DFT results

We ran GGA-PBEsol on UNiGe [Pnma] and found that its ρ_calc is 12.93 g cm⁻³ and its DOS(EF) is 1.19 per eV per atom.
We ran r²SCAN on the calcium gold silicide CaAuSi [P-6m2] and found that its net magnetization is 0.00 μ_B/atom.
When LiFeO2 [Immm] is calculated with r2SCAN+U, the cell volume per atom is 13.4 Å³ per atom.
We ran r2SCAN+U+V on Li2Fe(SO4)2 [P-3] (element: Fe) and found that its average U value from linear response theory with r²SCAN is 7.12 eV and its average intersite interaction V with the ligands from r2SCAN linear-response theory is 1.22 eV.
We ran GGA-PBE on Ti2WOs3Si3 [Cm] and found that its formation enthalpy is -0.55 eV atom⁻¹.
We ran r²SCAN on BaAg2TiSe4 [P2/c] and found that its decomposition energy (negative if stable) is 19 meV atom⁻¹.
We ran r2SCAN+D4 on the silver bismuth sulfide Ag3BiS3 [R3c] and found that its formation enthalpy is -0.22 eV atom⁻¹.
We ran r²SCAN on Li5Pt2H12 [R-3m] and found that its ρ_calc is 4.16 g cm⁻³, its decomposition energy (negative if stable) is 46 meV atom⁻¹, its cohesive energy per atom is 2.88 eV atom⁻¹ and its DOS(EF) is 0.09 per eV per atom.
When the zinc hafnium fluoride ZnHfF6 [R-3] is calculated with GGA-PBE, the cell volume per atom is 16.6 Å³ per atom.
We ran r2SCAN+U on RbFe3O6 [P63/m] and found that its cell volume per atom is 15.1 Å³ per atom.
We ran r²SCAN on the cesium silver rhodium chloride Cs2AgRhCl6 [Fm-3m] and found that its net magnetization is 0.00 μ_B/atom.
When intermetallic Ca3AuTl [I4mm] is calculated with r²SCAN, the cell volume per atom is 29.3 Å³ per atom.